Computed values

Si(100)-(2×1), with one H on each dimer atom, after replacing 5.1 H per nm² by Br, removal of one surface atom as SiBr2(g), 1.18 nm² cell; HSE06//r²SCAN+rVV10 (remark: not checked against measurements; an upper bound); minimum removal energy over the sites sampled, any ligands coming from the surface 5.25 eV